DFT results

formula; functional; remark; result; lab value
I-4 ZnAl2Se4(100) on I-4 ZnGa2S4(100); r²SCAN+rVV10; -; "ideal work of separation (W_sep) 1.54 J m⁻²; shortest nearest-neighbour distance across the interface 2.26 Å; interfacial dipole shift -0.0920 eV"; -
LiO (0001) on top of CdGeAs2 (100); r²SCAN+rVV10; -; "ideal work of separation (W_sep) 0.636 J m⁻²; shortest nearest-neighbour distance across the interface 2.34 Å; interfacial dipole shift -1.29 eV"; -
PdCoO2 (01-12) on top of PtCoO2 (01-12); r²SCAN+rVV10; -; "ideal work of separation (W_sep) 3.64 J m⁻²; shortest nearest-neighbour distance across the interface 1.88 Å; contact potential difference V_CPD -0.0132 eV"; -
P-3m1 SnS2(0001) on R-3m RbPrSe2(0001), fit 2; r²SCAN+rVV10; -; "ideal work of separation (W_sep) 0.312 J m⁻²; shortest nearest-neighbour distance across the interface 3.25 Å; interfacial dipole shift 3.20 eV"; -
Ni(111) on ZrO2(100) (polar orthorhombic hafnia structure); r²SCAN+rVV10; this method failed a lab check: a work of adhesion's change between two substrates; "separation work 1.47 J m⁻²; W_adh (upper limit 2 × metal surface energy) 1.47 J m⁻²; Young contact angle θY 114 degrees"; Ni on ZrO2: work of adhesion = 0.9 J/m² (liquid metal)
Ca4P2O (001) on top of SrO (100); r²SCAN+rVV10; -; "ideal work of separation (W_sep) 0.767 J m⁻²; shortest nearest-neighbour distance across the interface 2.35 Å; interfacial dipole shift 1.72 eV"; -
P2/c ZnWO4(110) on Fm-3m Rb2SnCl6(110); r²SCAN+rVV10; -; "ideal work of separation (W_sep) 0.262 J m⁻²; shortest nearest-neighbour distance across the interface 2.50 Å; interfacial dipole shift 0.838 eV"; -
Cr3C2 (001) on top of Mg (0001); r²SCAN+rVV10; -; "ideal work of separation (W_sep) 2.45 J m⁻²; shortest nearest-neighbour distance across the interface 2.54 Å; contact potential difference V_CPD 0.970 eV"; -
MoN (10-10) on top of Ba2ZnN2 (001); r²SCAN+rVV10; this method failed a lab check: work of separation; ideal work of separation (W_sep) 1.60 J m⁻²; -
TiN (100) on top of Ge2As2Te5 (0001); r²SCAN+rVV10; this method failed a lab check: work of separation; ideal work of separation (W_sep) 0.689 J m⁻²; -
P4/mmm NbIr(100) on Im-3m Nb(110); r²SCAN+rVV10; -; "ideal work of separation (W_sep) 5.17 J m⁻²; shortest nearest-neighbour distance across the interface 2.59 Å; contact potential difference V_CPD -0.168 eV"; -
cubic SrZrO3 (110) on top of CuInSe2 (110); r²SCAN+rVV10; -; "ideal work of separation (W_sep) 1.08 J m⁻²; shortest nearest-neighbour distance across the interface 2.02 Å; interfacial dipole shift -0.948 eV"; -
Fm-3m MgS(100) on P42/nmc ZrO2(101), fit 4; r²SCAN+rVV10; -; "ideal work of separation (W_sep) 0.730 J m⁻²; shortest nearest-neighbour distance across the interface 2.01 Å; interfacial dipole shift -0.192 eV"; -
InGaAs2 (001) [zincblende (100)] on top of BaSnO3 (100); r²SCAN+rVV10; -; "ideal work of separation (W_sep) 1.44 J m⁻²; shortest nearest-neighbour distance across the interface 1.85 Å; interfacial dipole shift -0.180 eV"; -
Ti2AlC (0001) on top of Ti (0001); r²SCAN+rVV10; -; "ideal work of separation (W_sep) 4.41 J m⁻²; shortest nearest-neighbour distance across the interface 2.68 Å; contact potential difference V_CPD 0.134 eV"; -
SnTe (110) on top of SrTa2O6 (001); r²SCAN+rVV10; -; "ideal work of separation (W_sep) 0.565 J m⁻²; shortest nearest-neighbour distance across the interface 2.18 Å; interfacial dipole shift 0.905 eV"; -